Simulation summary

PbZnGeSe4 in I222 by r²SCAN => formation energy -0.53 eV/atom
LaPSeS3 in P2_1/c by r2SCAN+rVV10 => formation energy -1.25 eV/atom